{"formula": "NdPt", "sg": "No. 62", "xc": "DFT (r2SCAN)", "density [g/cm³]": 11.72, "energy above competing phases [meV/atom]": -96, "states at Fermi level [per eV per atom]": 0.52}
{"formula": "Cs2F6GaIn", "sg": "No. 1", "xc": "DFT (r2SCAN)", "density [g/cm³]": 4.52, "energy above competing phases [meV/atom]": 57, "cohesive energy [eV/atom]": 3.96}
{"formula": "KS9", "sg": "No. 5", "xc": "DFT-PBEsol", "bulk modulus [GPa]": 5}
{"formula": "ilmenite-type LiAsO3", "sg": "R-3", "xc": "r2SCAN+rVV10", "electrons' distance to the next band at their edge [eV]": 1.99, "holes' least distance to the next band, among the states near their edge [eV]": 0.00, "hole mass in the lightest direction [mₑ]": 3.11, "hole mass in the heaviest direction [mₑ]": 6.39, "distance from the holes' edge to the other spin's [eV]": 0.00, "holes' distance to the next band at their edge [eV]": 0.14}
{"formula": "Nb2WC3", "sg": "P-62m", "xc": "DFT (r2SCAN)", "shear modulus [GPa]": 152, "Young's modulus [GPa]": 393}
{"formula": "Al2GaGeIr4K", "sg": "No. 129", "xc": "r2SCAN+rVV10", "energy of formation [eV per atom]": -0.62}
{"formula": "B36TmV17", "sg": "No. 65", "xc": "DFT (r2SCAN)", "remark": "4f moments left out", "net moment [μB per atom]": 0.00}
{"formula": "Ru3Be", "sg": "P63/mmc", "case": "(10-11) surface", "xc": "DFT (r2SCAN)", "surface energy [J/m²]": 2.50}
{"formula": "Y4Si9", "sg": "P1", "xc": "r2SCAN+rVV10", "net moment [μB per atom]": 0.00}
{"formula": "AsCl2PSi2", "sg": "No. 4", "xc": "PBE0", "net moment [μB per atom]": 0.00}
{"formula": "Cd3Cl16Zn7", "sg": "No. 2", "xc": "r2SCAN+rVV10", "theoretical band gap [eV]": 2.73}
{"formula": "BN2Nd(01-12) surface", "sg": "No. 167", "xc": "DFT (r2SCAN)", "remark": "4f levels left out", "ionization potential [eV]": 3.05}
{"formula": "Be3Se4Zn", "sg": "No. 31", "xc": "r2SCAN+rVV10", "net moment [μB per atom]": 0.00}
{"formula": "Ag2Ca5Sb(102) surface", "sg": "No. 140", "xc": "r2SCAN+rVV10", "surface energy [J/m²]": 0.69}
{"formula": "CuPd(HCO3)(NO3)3", "sg": "No. 4", "xc": "r2SCAN+U+rVV10", "shear modulus [GPa]": 10, "Young's modulus [GPa]": 25}
{"formula": "BaZnS2", "sg": "C2/c", "xc": "r2SCAN+rVV10", "density [g/cm³]": 4.50, "energy above competing phases [meV/atom]": 96, "cohesive energy [eV/atom]": 4.15}
{"formula": "polar orthorhombic hafnium(IV) oxide", "sg": "No. 29", "case": "H at an interstitial site", "xc": "derived from the study of a defect (r2SCAN, against HSE06's band edges), and from the study of self-trapping (r2SCAN, with the carrier's self-interaction removed)", "cost of replacing a hole by a proton [eV]": -1.19}
{"formula": "Mg4Co2TiO8", "sg": "I4/mmm", "xc": "DFT (r2SCAN)", "volume [Å³ per atom]": 10.0}
{"formula": "brannerite-type zinc metavanadate", "case": "ion: O, by: vacancy, directions: 1", "xc": "r2SCAN (on a learned potential's structures, which DFT didn't relax again where its forces were small, with any size correction from that potential's own relaxations)", "migration barrier for O by vacancies along the easiest path [eV]": 1.60}
{"formula": "CuLaSe2", "sg": "No. 14", "xc": "r2SCAN, with faces that a learned potential relaxed and DFT didn't", "formation energy of a 5 nm particle, from slabs that a learned potential relaxed and DFT didn't [eV per atom]": -1.421}
{"formula": "Ge3Y2", "sg": "No. 71", "xc": "DFT (r2SCAN)", "shear modulus [GPa]": 51, "Young's modulus [GPa]": 126}
{"formula": "B2LaOs2", "sg": "No. 139", "xc": "r2SCAN+rVV10", "volume [Å³ per atom]": 16.2}
{"formula": "Au7Cu11Si2(001) surface", "sg": "No. 12", "xc": "DFT (r2SCAN)", "surface energy [J/m²]": 1.26}
{"formula": "HfPtSn", "sg": "F-43m", "case": "(100) surface", "xc": "DFT (r2SCAN)", "surface energy [J/m²]": 2.01}